crystal	system	functional	remark	E_th (thermochemical, 0 K) [eV]
AsHI + H⁺ + 2e⁻ channel in the electron ionization of gas-phase AsH₂I	-	r2SCAN-D4//ωB97X-D3(BJ)	not checked against measurements	16.44
the gas-phase dissociative electron attachment e⁻ + CoCl2(NHMe2) → CoCl2⁻ + HNMe2	-	PBE0-D3(BJ)//ωB97X-D3(BJ)	not checked against measurements	-1.10
dissociative electron attachment to gas-phase SiF₃(OH) producing SiF₃⁻ and OH	-	CCSD(T)//ωB97X-D3(BJ)	not checked against measurements	3.62
dissociative electron attachment to gas-phase BH₂Br yielding BH₂⁻ + Br	-	CCSD(T)//ωB97X-D3(BJ)	not checked against measurements; a ground state's spin is unsure	4.26
the gas-phase dissociative electron attachment e⁻ + LiH → Li⁻ + H	-	ωB97M-V//ωB97X-D3(BJ)	not checked against measurements	2.03
the gas-phase dissociative electron attachment e⁻ + SiH2(OMe) → SiH(OMe) + H⁻	-	r2SCAN-D4//ωB97X-D3(BJ)	not checked against measurements	1.87
electron-induced heterolytic cleavage SnHCl → SnH⁺ + Cl⁻ in the gas phase	-	r2SCAN-D4//ωB97X-D3(BJ)	not checked against measurements	7.78
the gas-phase dissociative electron attachment e⁻ + FeOBr2 → FeOBr + Br⁻	-	PBE0-D3(BJ)//ωB97X-D3(BJ)	not checked against measurements; the double hybrid and the other functionals disagree	-1.47
gas-phase dissociative ionization e⁻ + Y(SMe)3 → Y(SMe)2⁺ + SMe + 2 e⁻	-	PBE0-D3(BJ)//ωB97X-D3(BJ)	not checked against measurements	9.53
electron-induced heterolytic cleavage RuF₂ → RuF⁺ + F⁻ in the gas phase	-	B2GP-PLYP-D3(BJ)//ωB97X-D3(BJ)	not checked against measurements	10.04
the gas-phase dissociative ionization e⁻ + HfCl2(NMe2)2 → HfCl(NMe2)2⁺ + Cl + 2 e⁻	-	ωB97M-V//ωB97X-D3(BJ)	not checked against measurements	11.49
the gas-phase dissociative electron attachment e⁻ + RuF2Cl → RuF2⁻ + Cl	-	PBE0-D3(BJ)//ωB97X-D3(BJ)	not checked against measurements	0.70
the gas-phase dissociative ionization e⁻ + CuCl(OH) → Cu(OH) + Cl⁺ + 2 e⁻	-	r2SCAN-D4//ωB97X-D3(BJ)	not checked against measurements; the double hybrid and the other functionals disagree	16.68
electron-impact cracking of CHF₂CF₂CH₂F gas to CHF₂CFCH₂F⁺ + F + 2e⁻	parent molecule: 1,1,2,2,3-pentafluoropropane	r2SCAN-D4//ωB97X-D3(BJ)	-	13.59
the gas-phase dissociative electron attachment e⁻ + Nb(NtBu)H → NbH + NtBu⁻	-	ωB97M-V//ωB97X-D3(BJ)	not checked against measurements; unsure, as CCSD(T) disagrees	4.99
the gas-phase dissociative ionization e⁻ + MoCl2(OEt) → MoCl2 + OEt⁺ (rearranged) + 2 e⁻	-	PBE0-D3(BJ)//ωB97X-D3(BJ)	not checked against measurements	10.14
gas-phase dissociative ionization e⁻ + Mo(O)Et → MoO + C2H5⁺ + 2 e⁻	-	CCSD(T)//ωB97X-D3(BJ)	not checked against measurements; some of this molecule's thresholds have a large triples correction	10.83
gas-phase dissociative ionization e⁻ + Hf(MeCp)(NMe2)3 → Hf(NMe2)3 + MeCp⁺ + 2 e⁻	-	PBE0-D3(BJ)//ωB97X-D3(BJ)	not checked against measurements; a ground state's spin is unsure	12.06
dissociative electron attachment to gas-phase CoI₂ yielding CoI⁻ + I	-	CCSD(T)//ωB97X-D3(BJ)	not checked against measurements; a ground state's spin is unsure	1.45
gas-phase dissociative ionization e⁻ + SiH3(NEt2) → SiH3 + NEt2⁺ (rearranged) + 2 e⁻	-	ωB97M-V//ωB97X-D3(BJ)	not checked against measurements	8.87
the gas-phase ion-pair formation e⁻ + NbFCl → NbF⁺ + Cl⁻ + e⁻	-	CCSD(T)//ωB97X-D3(BJ)	not checked against measurements	9.06
gas-phase electron-impact dissociative ionization PH₂(SH) + e⁻ → SH⁺ + PH₂ + 2e⁻	-	r2SCAN-D4//ωB97X-D3(BJ)	not checked against measurements	13.07
dissociative electron attachment to gas-phase SnClI₃ yielding SnI₃⁻ + Cl	-	PBE0-D3(BJ)//ωB97X-D3(BJ)	not checked against measurements	-0.48
the gas-phase dissociative ionization e⁻ + Ir(MeCp)(C2H4) → Ir(C2H4)⁺ + MeCp + 2 e⁻	-	r2SCAN-D4//ωB97X-D3(BJ)	not checked against measurements	11.41
gas-phase dissociative electron attachment e⁻ + BEt2Cl → BEtCl + C2H5⁻	-	ωB97M-V//ωB97X-D3(BJ)	not checked against measurements	4.65
the gas-phase ion-pair formation e⁻ + SrF → Sr⁺ + F⁻ + e⁻	-	B2GP-PLYP-D3(BJ)//ωB97X-D3(BJ)	not checked against measurements	7.78
the gas-phase dissociative electron attachment e⁻ + HfMe → Hf + CH3⁻	-	PBE0-D3(BJ)//ωB97X-D3(BJ)	not checked against measurements; an atom's spin-orbit lowering may be too small	3.03
the gas-phase dissociative ionization e⁻ + Ti(MeCp)F3 → Ti(MeCp)F2 + F⁺ + 2 e⁻	-	PBE0-D3(BJ)//ωB97X-D3(BJ)	not checked against measurements	22.65
gas-phase dissociative electron attachment e⁻ + InCl3(NCMe) → InCl2(NCMe) + Cl⁻	NCMe: acetonitrile	ωB97M-V//ωB97X-D3(BJ)	not checked against measurements	0.42
gas-phase dissociative ionization e⁻ + Si(OH)(OEt) → Si(OEt) + OH⁺ + 2 e⁻	-	ωB97M-V//ωB97X-D3(BJ)	not checked against measurements	18.35
gas-phase dissociative ionization e⁻ + TiCp(OH) → TiCp⁺ + OH + 2 e⁻	-	CCSD(T)//ωB97X-D3(BJ)	not checked against measurements	11.20
gas-phase ion-pair formation e⁻ + MoMeF4 → MoF4⁻ + CH3⁺ + e⁻	-	B2GP-PLYP-D3(BJ)//ωB97X-D3(BJ)	not checked against measurements	9.23